We ran LDA on Se substituting for Te (4-fold site) in MoSn3S4Te4 (space group Cm) (1 in 8) and found that its substitution energy E_sub is -0.4 eV. When Sn2CaBa3Sb4 (space group C2, monoclinic) is calculated with v2-sregTM, the D(E) averaged from about 0.4 eV below to about 0.4 eV above E_F is 0.417 states/eV per atom. We ran HSE06 on Mo3Ta4 (space group R-3m, rhombohedral) and found that its D(E) averaged from about 0.2 eV below to about 0.2 eV above E_F is 0.609 states/eV per atom. We ran PBEsol+DMFT on Cu2In3TlCl4Br4 (space group Amm2, orthorhombic) and found that its largest local d moment surviving at long times in the paramagnet is 0.002 μ_B, its max. instantaneous d moment is 0.154 μ_B and its ratio of the quasiparticle effective mass to the band mass is 1.000. We ran PET-OMAD-S (machine-learned potential) on the (100) surface of GaAlAs2 (space group Imm2) (9.3 Å film) and found that its specific surface energy is 0.5 J m-2. When a (010)-oriented Pt2YCa surface (space group Amm2, orthorhombic) (t_film = 9.6 Å) is calculated with N12, the electron work function is 3.2 eV. When Rh5Y2P2 (space group P4/mmm, tetragonal) is calculated with r2SCAN, the D(E) averaged from about 0.4 eV below to about 0.4 eV above E_F is 0.449 states/eV per atom. When W_Re in ReBa2LiN4 (space group P21/m, monoclinic) (25% W-doped) is calculated with WC, the calculated largest eigenvalue gap in the neighborhood of the Fermi level is 1.606 eV and the calculated E_gap (HOMO-LUMO) is 0.132 eV. We ran PBEsol+DMFT on VTiSrO5 (space group C2/c, monoclinic) and found that its largest local d moment surviving at long times in the paramagnet is 0.927 μ_B and its max. instantaneous d moment is 1.573 μ_B. We ran r2SCAN on neutral Vac_Sc (site 2 of 2) in TiSc4N5 (space group I4/mmm, tetragonal) (simulation box of 50 atoms) and found that its average outward displacement of the defect's nearest neighbors is 0.102 Å and its maximum host-atom displacement Δr_max is 0.146 Å. We ran PBEsol on Sb_Ge in IrGe2 (space group Fm-3m, cubic) (substituted fraction x = 1/16) and found that its substitution energy E_sub is 0.3 eV. When the (010) surface of Pd2Ni (space group Immm) (9.2 Å film) is calculated with r²SCAN+rVV10, the electron work function is 4.9 eV.